Calculated properties

With SevenNet-l3i5 (machine-learned potential), we obtain for the Pu-Ni compound PuNi₃ (Pm3̄m) a bulk modulus K of 151 GPa.

Calculations on the Cr-Co compound CrCo₇ (P4/mmm) with PET-OMat-S (machine-learned potential) yield a bulk modulus K of 166 GPa.

With PBEsol, we obtain for K₄Na₂AsBi (P6̄m2) a bulk modulus K of 15 GPa.

Calculations on the tungsten silver selenide W₆AgSe₈ (R3̄) (on the lattice of Cr6AgSe8) with r2SCAN yield a bulk modulus K of 140 GPa.

With PBEsol, we obtain for HfZr4Hg (P4/mmm) (on the lattice of HfZr4Zn) a bulk modulus K of 122 GPa.

Calculations on cadmium metaborate (Cccm) with PBEsol yield a bulk modulus K of 130 GPa.

With PET-OMat-S (machine-learned potential), we obtain for the La-Ni-Cu compound LaNiCu₂ (R3m) a bulk modulus K of 78 GPa.

With EAM (force field), we obtain for the Co-Au-Ni compound Co₃AuNi₄ (Cm) a bulk modulus K of 165 GPa.

Calculations on the calcium mercury arsenide CaHgAs (C2/m) with SevenNet-l3i5+D3(BJ) (machine-learned potential) yield a bulk modulus K of 47 GPa.

With PET-OMat-S (machine-learned potential), we obtain for the zirconium cobalt nickel silicide Zr₂Co₃NiSi₄ (C222) a bulk modulus K of 169 GPa.

Calculations on the barium vanadium oxide Ba₃V₂O₇ (I4/mmm) with PET-OMat-S (machine-learned potential) yield a bulk modulus K of 99 GPa.

Calculations on Hg3PI3 (Pm) with r2SCAN yield a bulk modulus K of 18 GPa.

Calculations on the Pd-Cd compound Pd₅Cd (C2/m) with PET-OMat-S (machine-learned potential) yield a bulk modulus K of 142 GPa.

With PBEsol, we obtain for the La-Sn compound La₄Sn₃ (R3̄) (on the lattice of La4Zn3) a bulk modulus K of 93 GPa.

With PET-OMat-S (machine-learned potential), we obtain for the magnesium platinum silicide Mg₂Pt₃Si (R3̄m) a bulk modulus K of 148 GPa.

Calculations on the barium copper palladium silicide Ba₄CuPdSi₆ (Fmm2) with PBEsol yield a bulk modulus K of 61 GPa.

Calculations on W8Re (I4/mmm) with GFN1-xTB (tight binding) yield a bulk modulus K of 260 GPa.

Calculations on the Mo-Pt compound MoPt₃ (R3̄m) with EAM (force field) yield a bulk modulus K of 233 GPa.

With r2SCAN, we obtain for RbV₂S₂O (P4/mmm) (on the lattice of CsV2S2O) a bulk modulus K of 48 GPa.

With PBEsol, we obtain for the Fe-Pt-Al compound Fe₂PtAl₃ (P4/mmm) a bulk modulus K of 197 GPa.

With PET-OMat-S (machine-learned potential), we obtain for Li5PTe (P4/mmm) (on the lattice of Li5PSe) a bulk modulus K of 52 GPa.

Calculations on PtGe3SSe3 (Cm) with r2SCAN (remark: doubtful: it relaxed to a cell whose proportions differ from the given one's by over 8%) yield a bulk modulus K of 18 GPa.

With PBEsol, we obtain for the niobium vanadium oxide NbVO₅ (P4/nmm) a bulk modulus K of 96 GPa.

With PET-OMat-S (machine-learned potential), we obtain for Al₄Se₃S₂ (C2/m) a bulk modulus K of 55 GPa.